Formula & Space group & Theory & Total energy with respect to the Pmn21 structure [meV/atom] \\
\hline
BeZnSe$_2$ & I-42d, tetragonal & PBEsol+D3 & -10.28 \\